{"formula": "Σ25 [001](710) symmetrical tilt grain boundary in face-centered cubic aluminum", "xc": "RPBE", "remark": "the same calculation in r2SCAN missed its lab check", "excess energy of the grain boundary per unit area [J/m²]": 0.470}
{"formula": "H-modified Si(100) (13.5 H atoms/nm² added to the clean p(2×2) buckled-dimer surface)", "case": "recoil ejection of SiH3 from the surface, COM kick to SiH₃ along the outward normal, E_recoil = 3.858 eV, 1 Si-Si bond to slab, group's Si at depth 0.90 Å from topmost atom, A_cell = 1.18 nm², T = 0 K, one run", "xc": "r2SCAN molecular dynamics", "pull-back force on SiH₃ at 10.62 fs [eV/Å]": 2.03, "pull-back force on SiH₃ at 23.44 fs [eV/Å]": 1.99, "pull-back force on SiH₃ at 38.84 fs [eV/Å]": 1.69, "pull-back force on SiH₃ at 63.04 fs [eV/Å]": 0.86, "pull-back force on SiH₃ at 96.04 fs [eV/Å]": 0.24}
{"formula": "Mo thermal ALD on a substrate of Mo(110) (pulse sequence: Mo((CH₃)₃CN)2Cl₂, HCOOH)", "case": "doses: 10 Pa for 2 s then 100 Pa for 10 s, with 5 s purges", "xc": "a mean-field microkinetic model on optB88-vdW//rev-vdW-DF2 (worse than guessing on published processes)", "remark": "this model missed its lab check; the model has no sink for the precursor's carbon, so any that stays limits growth; saturation is unsure, as dense layers rebuild the surface; no growth of Mo, with solid C favoured; that may be false, as this functional puts deposition too far uphill", "net growth per cycle (GPC) of Mo at 100 °C [atoms/nm²]": 0.00, "net growth per cycle (GPC) of Mo at 200 °C [atoms/nm²]": 0.00, "net growth per cycle (GPC) of Mo at 300 °C [atoms/nm²]": 0.00}
{"formula": "amorphous oxide with a metal composition of In:Ga:Zn = 1:1:2", "case": "Ga atom (neighbours O at 1.78, 1.82, 1.87 and 2.03 Å; nearest metal Zn at 2.90 Å; 4.48 Å from the defect) at interstitial H (charge 0; as H on metal; nearest metals Zn at 1.6 Å, Zn at 2.1 Å, Zn at 2.8 Å, Zn at 3.2 Å and In at 3.3 Å)", "xc": "r2SCAN", "remark": "a learned potential made the glass; the structure isn't a minimum in HSE06; this method's Ga and In couplings were 30 to 70% too small in two measured radicals; the isotropic part lacks core polarization; this form is never the stable one in HSE06", "Fermi contact term of the ⁶⁹Ga nucleus [MHz]": 40.6, "⁶⁹Ga hyperfine tensor principal component with the smallest absolute value [MHz]": 35.1, "intermediate-magnitude principal component of the gallium-69 hyperfine interaction [MHz]": 36.3, "⁶⁹Ga hyperfine coupling Azz (largest-magnitude principal value) [MHz]": 50.4}
{"formula": "plasma-free, thermal ALD of MnP-type RhSi on its own Si-terminated (011) face (indexed with b < a < c), dosing Rh(CH₂CHCH₂)(CO)₂ before SiH₂I₂", "case": "doses: 10 Pa for 2 s then 100 Pa for 10 s, with 5 s purges", "xc": "a mean-field microkinetic model on r2SCAN+rVV10//rev-vdW-DF2 (worse than guessing on published processes)", "remark": "this model missed its lab check; growth from the precursor alone may be false; the model has no sink for the precursor's carbon, so any that stays limits growth; no growth of RhSi, with solid C favoured; that may be false, as this functional puts deposition too far uphill; not yet steady", "net growth per cycle (GPC) of Rh at 200 °C [atoms/nm²]": 0.012, "net growth per cycle (GPC) of Si at 200 °C [atoms/nm²]": 0.016}
{"formula": "sandwich of non-crystalline Al₂O₃ between molybdenum (110) slabs enriched in oxygen by 6.2 atoms per nm²", "case": "O atom (bonded to 2 Al at 1.70 to 1.85 Å and 1 Mg at 1.98 Å; bonded to the added Mg; 3.3 Å into the amorphous Al2O3 from the electrode's outer plane) at Mg on Al's site (2.5 Å into the amorphous Al2O3 from the electrode's outer plane) in a stack", "xc": "PBEsol ΔSCF on r2SCAN geometries", "remark": "atoms' shifts narrowly missed their lab check; one small model of the interface; the stack has a lower, rebuilt form", "defect-induced shift in the O 1s binding energy of the same atom [eV]": -0.78, "initial-state contribution to the O 1s core-level shift relative to the same atom without the defect [eV]": -0.80, "final-state relaxation contribution to the O 1s BE shift vs. the same atom with no defect [eV]": 0.02}
{"formula": "InGaZnO₄ in the amorphous phase", "case": "O atom (bonded to 2 In, 1 Ga and 1 Zn; to 1 In, 1 Ga and 1 Zn without the defect; 3.55 Å from the defect) at an O vacancy (charge +2; the missing O was bonded to 1 Ga and 2 Zn; nearest metals Zn at 2.0 Å, Zn at 2.0 Å, Ga at 2.6 Å, Ga at 2.9 Å and In at 3.7 Å)", "xc": "HSE06 on r2SCAN geometries", "remark": "such values missed their lab check; a learned potential made the glass; includes a lasting rearrangement of the glass", "¹⁷O quadrupole coupling constant (C_Q) [MHz]": -2.15}
{"formula": "SiO₂ glass", "case": "one Xe atom", "xc": "r2SCAN+rVV10", "remark": "not checked against measurements; a learned potential made the glass", "solution energy E_sol at the lowest-energy site (gas-phase reference, negative = bound, median over 5 simulation cells) [eV]": -0.31, "zero-point-corrected solution energy at the lowest-energy site (gas-phase reference, negative when bound, median over 5 cells) [eV]": -0.30}
{"formula": "gas-phase reaction GeF4(py) → GeF4 + pyridine", "case": "py: pyridine", "xc": "a collision-limit estimate on ωB97M(2)//PBE0-D3(BJ)", "remark": "not checked against measurements", "upper-limit estimate of log10(k∞ / s⁻¹) at T = 200 °C": 9.2, "upper-limit estimate of log10(k∞ / s⁻¹) at T = 300 °C": 10.6, "upper-limit estimate of log10(k∞ / s⁻¹) at T = 400 °C": 11.6}
{"formula": "perovskite-phase BaTiO₃ with Zr occupying 5 of the Ti sites in 8 formula units", "case": "single SQS cell, stress σ = 0, SG Pm, pseudocubic setting with a ≤ b ≤ c", "xc": "LDA", "remark": "the same calculation in r2SCAN+rVV10 missed its lab check; functionals give different space groups; the cell is polar, so this may be a frozen ferroelectric's response", "soft-mode frequency ωs in the a direction [cm-1]": 115, "frequency of the soft mode polarized along b [cm-1]": 107, "frequency of the soft mode polarized along c [cm-1]": 82, "a-axis soft-mode contribution normalized to the a-axis ionic dielectric constant": 0.44, "fractional soft-mode contribution to ε_ion along b": 0.40, "soft-mode fraction of the ionic dielectric constant along c": 0.11}
{"formula": "a single Rh adatom on bare θ-TaN(0001), ending in Ta", "xc": "r2SCAN+rVV10", "remark": "this method missed its lab check on metal adatoms; the program warned about an electronic state; the slab's magnetism may be an artefact", "adatom adsorption energy, E_ads = E(slab+atom) − E(slab) − E(atom) [eV]": -6.751}
{"formula": "8-formula-unit perovskite BaTiO₃ cell containing 2 La in place of Ba and 1 vacant Ba site", "case": "clamped single-domain crystal at 0 K, lowest-energy atomic arrangement found, optimized at zero stress, space group Cm, referred to pseudocubic axes a ≤ b ≤ c", "xc": "r2SCAN+rVV10 with PBEsol's Born charges and ε∞", "remark": "this method missed its lab check; functionals disagree on how polar it is; seems to include a switch that may be irreversible; the cell is polar, so this may be a frozen ferroelectric's response", "ΔD/(ε0 ΔE) along a between E = ±1 MV/cm": 257, "a-axis polarisation induced by a field of 1 MV/cm in the less polarisable sense [μC/cm2]": 9.70, "energy storage density at 1 MV/cm along the a axis, in the stiffer sense [J/cm³]": 4.16, "field-induced polarization along a at 1 MV/cm (softer sense) [μC/cm2]": 35.64, "energy stored per unit volume at 1 MV/cm along a, in the more easily polarised sense [J/cm³]": 4.72}
{"formula": "gas-phase reaction Rh(CH2CHCH2)(CO)2 → Rh(CH2CHCH2)(CO) + CO", "xc": "a collision-limit estimate on PBE0-D3(BJ) with Lindemann falloff", "remark": "not checked against measurements", "decadic logarithm of the maximum rate coefficient in s⁻¹ at 300 °C in 100 Pa of N₂": 0.0}
{"formula": "gaseous BEt2Cl⁺", "case": "doublet, cation of: chlorodiethylborane", "xc": "ωB97X-D3(BJ)", "zero-point energy [eV]": 3.636}
{"formula": "(-111)-oriented monoclinic HfO₂ after surface hydroxylation (2.3 × 10¹⁴ terminal and 2.3 × 10¹⁴ bridging OH groups/cm²)", "case": "S atom (bonded to H and C, and to Hf of the surface; donating an H bond to O) of intact adsorbed EtSH, areal coverage of 0.76 per square nanometer", "xc": "HSE06 ΔSCF on r2SCAN+rVV10 geometries", "remark": "not checked against measurements", "S 2p3/2 CLS (ref. S bonded to H and C in EtSH gas) [eV]": -0.95}
{"formula": "amorphous In-Ga oxide (In:Ga = 3:1)", "case": "H atom (neighbours Ga at 1.69 Å (which has 3 O), In at 1.99 Å (5 O); nearest O at 2.73 and 2.76 Å) at an O vacancy holding one H (charge +1; as H on metal; the missing O was bonded to 2 In and 2 Ga; nearest metals Ga at 2.0 Å, In at 2.1 Å, Ga at 2.3 Å, In at 2.7 Å and Ga at 3.3 Å)", "xc": "HSE06 on r2SCAN geometries", "remark": "such values missed their lab check, which had only other elements; a learned potential made the glass", "²H quadrupolar coupling constant (C_Q) [MHz]": 0.069, "EFG tensor asymmetry": 0.23}